Calculated properties

Formula, Space group, Case, Functional, Remark, Result
V2Hf2CN3, P4/mmm, -, DFT (PBEsol), -, cell volume per atom 10.2 Å³ per atom
Sn2AlCuO6, R3, under 16 GPa, HSEsol, -, cell volume per atom 9.8 Å³ per atom
Sn2PbS3, P-3m1, -, DFT (PBEsol), -, elastic modulus C44 52.20 GPa; Poisson's ratio ν_H in the Hill approximation 0.266; polycrystalline longitudinal sound velocity 4.137 km s⁻¹; transverse sound velocity v_t of the polycrystalline aggregate 2.335 km s⁻¹; elastic-constant Debye temperature T_D 266.8 K
ScAl2CrN, P4/mmm, -, hybrid DFT (HSE06), doubtful: it relaxed to a cell whose proportions differ from the given one's by over 8%, heat of formation -0.09 eV per atom
Zn2AgBa, R3m, -, DFT (r2SCAN), -, density 6.090 g/cm3; average nearest-neighbor distance ⟨d_NN⟩ 2.813 Å; a 4.512 Å; length of lattice vector c 17.44 Å; average distance from the Ag site to its 6 nearest neighbors 2.701 Å
Zn3Hg4CdS8, R3m, -, DFT (r2SCAN), -, cell volume per atom 23.4 Å³ per atom
Cd2HgMgSe4, Pmm2, on the lattice of Cd2HgMgS4, MACE-MPA-0 (machine-learned potential), without LO-TO splitting, ω_max(Γ) 335 1/cm
Cu4ScLi, F-43m, -, DFT (r2SCAN), without LO-TO splitting, ω_max(Γ) 339 1/cm
InBP2, R3m, uniaxially strained by -1.2% along [1-100], DFT (r2SCAN), -, length of lattice vector c 18.84 Å; density 4.282 g/cm3; average nearest-neighbor distance ⟨d_NN⟩ 2.120 Å; shortest P nearest-neighbour distance 1.938 Å; maximum first-shell P–neighbour separation r_max 2.211 Å; mean transverse normal strain 0.294 %
Al2Ag2TeSe3, C2, -, HSE12s, -, computed bandgap 2.28 eV
PdSnS4, C2/m, -, r2SCAN+rVV10, -, cell volume per atom 20.6 Å³ per atom
GaPt2TiSr, I-4m2, biaxially strained by -1% in the (001) plane, LAK, -, density of states within about 0.2 eV of the Fermi energy 0.897 states/eV per atom; total energy per atom referenced to zero strain 1.891 meV/atom; half-trace of the in-plane stress tensor (compression negative) -1.465 GPa
Al3InAsPSb2, Cm, -, DFT (r2SCAN), -, "orientationally averaged effective hole mass (harmonic average) 0.242 m₀; highest Γ-point phonon frequency of the simulation cell 376.6 1/cm; energy of mixing ΔE_mix (reference states: InAl3As2Sb2 and InAl3P2Sb2, both in space group Cm) 6.042 meV/atom"
GaBaLiSb2, I-4m2, -, B3PW91, -, computed bandgap 0.52 eV
CdBa3N2O, P4/mmm, -, DFT (PBEsol), -, heat of formation -1.00 eV per atom
rock-salt HfC, Fm-3m, biaxially strained by +1% in the (111) plane, HISS+SOC, -, wavenumber of the lowest-lying optical phonon at the Brillouin zone centre (negative if imaginary) 388.8 1/cm